DFT results

GaIn3SSeTe2 [Cm, monoclinic] / r2SCAN+D3(BJ) / average distance from In to its 4 nearest neighbors: 2.708 Å
In3GaSe4I4 [P1] / r2SCAN+D3(BJ) / average distance from In to its 4 nearest neighbors: 2.661 Å